Computed values

compound  case  functional  remark  ¹⁷O C_Q [MHz]
a-InGaZnO4  O atom (bonded to 2 In and 1 Zn; 1.82 Å from the defect) at interstitial H (charge -1; as a hydroxyl; nearest metals Ga at 2.5 Å, In at 2.6 Å, Zn at 2.8 Å, Zn at 2.9 Å and In at 3.1 Å)  LAK on r2SCAN geometries  such values missed their lab check; a learned potential made the glass; it may ionize in a larger cell; metals trap two of the electrons, and in HSE06 such forms are almost never as stable as charge +1  3.23